Q: What does r2SCAN+rVV10 give for the ligand transfer F* + Hacac → acac* + HF, which hands acac to a top Al atom (originally bonded to 3 N and 3 F) on AlN(0001) with three F for every four top Al atoms (1.33 nm^2 surface supercell) (remark: other bonds change too; the polar slab has an unscreened field; the product has a lower form)?
A: The r(O–Al) for the newly formed bond, product is 1.74 Å.